Computed values

At the an independent-particle absorption spectrum (r²SCAN, shifted to HSE06's gap) level, Cu₂MgGeTe₄ [I-42m] shows a calculated height of the onset of absorption above the band gap of 0.10 eV, a birefringence at 589 nm of 0.052 and a refractive index at 589 nm of 2.83.

According to r²SCAN+rVV10, Sn₆Te₅ [C2/m] has a volume of 31.0 Å³ per atom.

According to r2SCAN, Na₈Sn [I4/mmm] has a net magnetic moment of 0.00 μB per atom.

According to r²SCAN+rVV10, Ba2Cu6P5 [I4/mmm] has a volume of 17.7 Å³ per atom.